K3NbSe2Te2 (Fmm2), Bi substituting for Te, 1 in 8 / r2SCAN+D3(BJ)-ATM / total magnetic moment per cell 1 μ_B / largest local magnetic moment (spin contribution) 0.341 μ_B
Ge4N8SiZr (R3m, No. 160), V_N^{×} defect (next to 3 Ge and 1 Si), 28-atom cell / PBEsol (remark: doubtful) / total magnetic moment per cell 0.249 μ_B / largest local magnetic moment (spin contribution) 0.016 μ_B
CdTe2Zn (R3m, No. 160), In_Zn defect, 1 in 7 / r²SCAN (remark: doubtful) / total magnetic moment per cell 0.500 μ_B / largest local magnetic moment (spin contribution) 0.117 μ_B
NiO (R-3m), Te substituting for Ni, 1 in 14 / PBEsol+U / total magnetic moment per cell 0.000 μ_B / largest local magnetic moment (spin contribution) 1.725 μ_B